First-principles data

With rev-vdW-DF2//r2SCAN+rVV10, we obtain for the reaction O-AlMe2* + H2O → O-AlMe(OH)* + CH4 (co-reactant's ligand exchange; following O-H* + AlMe3 → O-AlMe2* + CH4; the grafted Al is bonded to one O and one OH of the surface) on hydroxylated α-Al2O3(0001), with 15.3 bridging OH per nm² (1.37 nm² cell) (remark: not checked against measurements) an adsorption energy before reaction (negative if bound) of -0.66 eV, a ΔE_rxn from the separated reactants to the separated products of -1.56 eV, a reaction energy ΔE, separated reactants → separated products, at the most favorable site found of -1.77 eV, a reaction energy from separated reactants to adsorbed products, before desorption of -1.68 eV and an energy of desorption of the gaseous product of 0.12 eV.

With r²SCAN, we obtain for an O atom (bonded to 2 In and 1 Ga; 3.87 Å from the defect) at interstitial H (charge -1; as H on metal; nearest metals Ga at 1.6 Å, Ga at 2.6 Å, In at 2.7 Å, Zn at 2.9 Å and Ga at 3.0 Å) in amorphous InGaZnO₄ (a-InGaZnO₄) (remark: not checked against measurements; a learned potential made the glass; usually not the lowest form at this charge; without the cell's charged background, about 0.2 eV higher per unit of positive charge; with the core hole its sign may differ) a ΔEB(O 1s, initial state) with respect to the pristine-film O average of -0.78 eV and an initial-state chemical shift of the O 1s XPS binding energy from the same atom's defect-free value of -0.16 eV.

Calculations on a free-standing (010) slab of monoclinic (P21/c) Hf₀.₅Zr₀.₅O₂ with 6 cation layers (Hf and Zr in alternate planes, with 3 H2O taken up on each face per 27 Å² cell) with r2SCAN+rVV10 (remark: not checked against measurements; some molecules are loosely bound and turn easily; sensitive to the arrangement of H) yield a mean Bader charge of H2O bound to no cations (at the face with the higher vacuum level) of -0.01 e.

Calculations on an In atom (bonded to 5 O; to 6 O without the defect; 2.32 Å from the defect) at an O vacancy holding one H (charge +1; as H on metal; the missing O was bonded to 1 In and 3 Zn; nearest metals Zn at 1.6 Å, Zn at 2.3 Å, In at 2.3 Å, Zn at 2.9 Å and Zn at 3.6 Å) in amorphous indium zinc oxide with an atomic In:Zn ratio of 1:2 with LAK on r2SCAN geometries (remark: such values missed their lab check, which had only other elements; a learned potential made the glass; includes a lasting rearrangement of the glass; the sign means little, as η is near 1) yield a C_Q(¹¹⁵In) of 281 MHz.

With RPBE on rescaled r2SCAN geometries, we obtain for the P_Cu–S_Cu defect pair in Cu (copper) (space group Fm3̄m) (108-site supercell, 3.69 Å apart, on lattice sites 3.57 Å apart, sharing 4 host neighbours) (remark: the same calculation in r2SCAN missed its lab check on indium's pairs in Cu and Ag) an E_bind (> 0 attractive, < 0 repulsive) of 0.077 eV.

Calculations on a vacancy of N in Si2N2O (space group Cmc21) (charge -1, atom: Si with 1 O at 1.65 Å, 2 N at 1.75 to 1.81 Å and 1 Si at 2.46 Å, 1.8 Å from the defect) with PBEsol ΔSCF on r2SCAN geometries (remark: such values missed their lab check; the frozen core may make Si's shifts 10 to 20% too large) yield a Si 2p XPS chemical shift relative to the defect-free host of -1.96 eV.

With transition-state theory on r2SCAN+rVV10, we obtain for the reaction P-O + HCl → P-Cl + H-O of one molecule with one P-O bond in Si₃₂P₄O₇₄ model of phosphosilicate glass with one phosphorus atom per eight silicon atoms (at one 1.56 Å bond picked as typical, with the attacked P bonded to 4 O, and the leaving O to 1 P and 1 Si at an angle of 144° to the bond) (remark: not checked against measurements; the glass is a bond-switching model; other bonds change too; the highest of 2 saddles; rough, as the saddle's unstable mode wasn't resolved; a higher saddle may lie on the way; no tunnelling or back reaction) a log10 of the pre-exponential factor in s⁻¹ at 900 °C, including the zero-point contribution of 11.2.

Calculations on a Co-on-C substitution in 4H-silicon carbide (4H polytype, quasi-cubic (k) C site, charge -1, Co relaxed off the site, like an interstitial beside a vacancy, no free-carrier scattering, 1e20 defects/cm³, averaged over directions) with r2SCAN + T-matrix and Boltzmann transport (remark: this method missed its lab check on dopants that give free carriers) yield a phonon thermal conductivity at 300 K with the defect's mass mismatch but unchanged force constants of 228 W m-1 K-1.

With scalar-relativistic r2SCAN, we obtain for an isolated pair of neutral Al and Ru atoms (lowest electronic state found, positive if the Ru end is positive) a dipole moment μ at an interatomic distance of 1.8 Å of 0.74 D and a dipole moment μ at an interatomic distance of 2 Å of 1.01 D.

Calculations on a Nb-on-Si substitution in quartz (silicon dioxide) (space group P3₂21) (in its lowest form at each charge) with r²SCAN (remark: not checked against measurements) yield a defect relaxation volume in charge state +1 at EF = E_VBM of 12.4 Å^3, an Ω_rel for q = +1 with EF at the conduction-band minimum of 27.3 Å^3, a ∂E^f/∂ε_biax, (001) plane, tensile ε > 0, q = +1, EF = VBM of -43 meV/%, a strain sensitivity of the defect formation energy under [100] uniaxial tensile stress, signed minimum over orientations (q = +1, Fermi level at VBM) of -36 meV/% and a maximum strain derivative of the defect formation energy over orientations, uniaxial tension along [100], charge state +1, Fermi level at the VBM of 18 meV/%.

Calculations on the gas-phase dissociative ionization e⁻ + CuCl(CNMe) → Cu(CNMe) + Cl⁺ + 2 e⁻ (CNMe: methyl isocyanide) with PBE0-D3(BJ)//ωB97X-D3(BJ) (remark: not checked against measurements) yield a 0 K thermochemical limit for the reaction of 18.16 eV.

Calculations on the reaction Ru(PhEt)(chd)* → Ru(cyclo[C(CHCH3)CHCHCHCHCH])(chd)* + H* on Ru(0001) precovered with 3.8 NH per nm² (1.59 nm² cell, PhEt: ethylbenzene, chd: 1,3-cyclohexadiene) with rev-vdW-DF2 (remark: this method missed its lab check on clean surfaces' barriers) yield a forward activation barrier from the adsorbed reactant of 0.41 eV and a ΔΔE_TS (covered − clean, each vs. gas phase) of 0.76 eV.

Calculations on the process MoO₂(NH₃)Br(a) → MoO₂(HBr)(NH₂)(a) on a β-Mo₂N(001) slab terminated by Mo/N with optB88-vdW//rev-vdW-DF2 (remark: the same calculation in rev-vdW-DF2 missed its lab check; only an estimate, as no saddle converged) yield a forward activation barrier from the adsorbed reactant of 3.95 eV.

With PBE0-D3(BJ), we obtain for the gas-phase reaction Mo(NEtMe)4 → MoH(NEtMe)3 + MeN=CHMe an imaginary frequency of the transition state (absolute value) of 606 cm⁻¹, a breaking C-H bond length in the transition state of 1.678 Å, a breaking Mo-N bond length in the transition state of 1.961 Å and a forming Mo-H bond length in the transition state of 1.719 Å.

With ωB97M-V//r2SCAN+rVV10, we obtain for the reaction O-H* + InMe3 → O-InMe2* + CH4 (first ligand exchange) on hydroxylated anatase TiO2(001), with 4.7 terminal OH per nm² (1.28 nm² cell) (remark: r2SCAN+rVV10 missed its lab check on barriers; other bonds change too) a barrier for the back reaction of the adsorbed products of 1.63 eV.

With HSE, we obtain for a B-on-N substitution in beta-silicon nitride (space group P6₃/m) (on the 2c site with 3 Si neighbours at a mean 1.73 Å) a 300 K emission peak width (FWHM) for capture of a VBM hole by the -1 charge state of 0.70 eV.

Calculations on the gas-phase dissociative electron attachment e⁻ + Nb(NEt2)2 → Nb(NEt2)⁻ + NEt2 with ωB97M-V//ωB97X-D3(BJ) (remark: not checked against measurements) yield a 0 K thermochemical limit for the reaction of 3.06 eV.

With r2SCAN+rVV10 + transition-state theory with a kT/h prefactor, we obtain for a regular Si-O bond near the interface of monoclinic HfO2(001) on amorphous SiO2 (0.6 Å into the amorphous SiO2 from interface 1, total charge 0, reaction: Si-O + H2O → Si-OH + H-O) (remark: one path at one site in one model; the bonds that change differ from those named; not checked against measurements) a log10 of the zero-point-energy-corrected forward reaction frequency in Hz (s⁻¹) at 125 °C of -3.1, a log10 of the zero-point-energy-corrected forward reaction frequency in Hz (s⁻¹) at 400 °C of 3.7, a log10 of the ZPE-corrected reverse rate constant in s⁻¹ at 125 °C of -3.0 and a log10 of the ZPE-corrected reverse rate constant in s⁻¹ at 400 °C of 3.7.

With ωB97M-V/C-PCM//B3LYP-D4 with no outer waters, we obtain for the displacement of H₂O from [Fe(H₂O)₆]³⁺ by CH₄N₂O to form [Fe(CH₄N₂O)(H₂O)₅]³⁺ in aqueous solution (ligand, in any protonation state: urea) (remark: the same calculation in ωB97M-V/SMD missed its lab check) a log10 of the complex formation constant at 25 °C of 7.7.

With rev-vdW-DF2, we obtain for the reaction of adsorbed NH₃ with adsorbed F to form adsorbed NH₂ and HF on the N-terminated (101̄1) surface of ε-TaN (remark: the saddle has no imaginary mode on a rigid slab; a reactant or product has no intact minimum) a N-H bond length in the transition state (breaking bond) of 1.75 Å, a H-F bond length in the transition state (forming bond) of 0.97 Å, a total net Bader charge of the adsorbed species in the TS geometry of -0.64 e and a ΔZPE‡ (forward) of -0.08 eV.

With HSE06 on r2SCAN geometries, we obtain for an O atom (neighbours Zn at 1.96 Å (which has 3 O), Zn at 1.98 Å (4 O), Zn at 2.05 Å (4 O), Zn at 2.18 Å (4 O); 2.46 Å from the defect) at an O vacancy (charge +1; the missing O was bonded to 4 Zn; nearest metals Zn at 1.9 Å, Zn at 2.1 Å, Zn at 2.3 Å, Zn at 2.4 Å and Zn at 3.4 Å) in amorphous In-Zn oxide (In:Zn = 1:3) (remark: a learned potential made the glass; the structure isn't a minimum in HSE06; it may ionize in a larger cell; this form is never the stable one in HSE06) a s-channel spin population in the atom's projector augmented-wave sphere of 0.008 electrons and a p spin population ρp inside the atom's PAW sphere of 0.035 electrons.

With rev-vdW-DF2, we obtain for Al in place of one Mo atom 5.0 Å below the Si-terminated tetragonal MoSi2(112) surface (remark: this method missed its lab check on pure metals) a substitution energy of Al for Mo relative to bulk Al and bulk Mo of 2.80 eV.

With ωB97M-V//ωB97X-D3(BJ), we obtain for the gas-phase dissociative electron attachment e⁻ + Au(CNMe) → Au + CNMe⁻ (as loosely held pieces) (CNMe: methyl isocyanide) (remark: not checked against measurements) a 0 K thermochemical limit for the reaction of 1.08 eV.

Calculations on the etch step *PtF4 + *F → PtF5(g) (the Pt is an adatom, and takes F from the terrace) on Pt(111) with 8.4 F per nm² on its terrace (1.07 nm² cell) with transition-state theory on RPBE//r2SCAN+rVV10 (remark: not checked against measurements; a higher saddle may lie on the way; its electronic state is in doubt; the products lie above the transition state) yield a log10 k for crossing the barrier at 25 °C (k in s⁻¹) of 7.0, a log10 k for crossing the barrier at 250 °C (k in s⁻¹) of 9.4 and a log10 k for crossing the barrier at 600 °C (k in s⁻¹) of 10.7.